DFT results

Task: estimate the PET-OMat-S (machine-learned potential) result for Ti2CN (Pmm2) (-1.2% biaxial strain in the (100) plane).
Answer: volume 10.1 Å^3/atom